non-spin-polarized r2SCAN+rVV10//rev-vdW-DF2 in VASP predicts that the reaction Hacac* → acac* + H* on CoSi2(110) (Hacac: acetylacetone (enol), acac: acetylacetonate) (remark: the same calculation in rev-vdW-DF2 missed its lab check; these minima needn't be the lowest) has a forward reaction barrier relative to the local minimum directly before the TS of 0.443 eV and a barrier of the reverse reaction from the nearest minimum on the product side of the transition state of 1.020 eV.
non-spin-polarized r2SCAN+rVV10//rev-vdW-DF2 in VASP predicts that the reaction cyclo[CCHCH2CHCHCHCHCH]* → cyclo[CCCH2CHCHCHCHCH]* + H* on θ-CuAl2(101) (remark: the same calculation in rev-vdW-DF2 missed its lab check; these minima needn't be the lowest) has a forward reaction barrier relative to the local minimum directly before the TS of 1.115 eV and a barrier of the reverse reaction from the nearest minimum on the product side of the transition state of 0.558 eV.
non-spin-polarized r2SCAN+rVV10//rev-vdW-DF2 in VASP predicts that the reaction Al(Me-amd)Cl2* → AlCl2* + Me-amd* on Ni2Al3(10-11) (Me-amd: N,N'-dimethylacetamidinate) (remark: the same calculation in rev-vdW-DF2 missed its lab check; these minima needn't be the lowest) has a forward reaction barrier relative to the local minimum directly before the TS of 0.063 eV and a barrier of the reverse reaction from the nearest minimum on the product side of the transition state of 0.015 eV.
non-spin-polarized r2SCAN+rVV10//rev-vdW-DF2 in VASP gives the reaction CHCHCCHCCH* + O* → CHCCHCCHC* + OH* on Rh(100) (remark: the same calculation in rev-vdW-DF2 missed its lab check; these minima needn't be the lowest) a forward reaction barrier relative to the local minimum directly before the TS of 0.687 eV and a barrier of the reverse reaction from the nearest minimum on the product side of the transition state of 0.466 eV.